intermetallic Sr$_3$Ag$_4$Ga$_4$ (Immm) | r²SCAN | N(E$_F$) 0.48 per eV per atom
PdPaBr6 (C2/m) | r2SCAN+rVV10 | centre of gravity of the occupied Br 4p states with respect to the top of the valence band -2.94 eV